SiO2 on Si0.75Ge0.25(001) biaxially strained to the Si lattice constant, Si atom (bonded to 1 H at 1.48 Å, 2 O at 1.64 to 1.65 Å and 1 Si at 2.31 Å; bonded to the added H; 0.2 Å into the Si0.75Ge0.25 from the interface) at interstitial H (charge 0; spin moment 1 μB; 0.6 Å into the amorphous SiO2 from the interface) in a stack
functional: HSE06
remark: one small model of the interface; the alloy is an ordered stand-in; includes a wider rearrangement of the stack
q_Si (IAO, ground state): 1.13 e